Hf3ZrS2Se6 (space group P1), neutral Se vacancy (site 4 of 4), 36-atom cell, from the pure elements by r2SCAN+D3(BJ)-ATM+SOC (remark: doubtful: it includes the strain energy of another functional's geometry) => formation energy 3.50 eV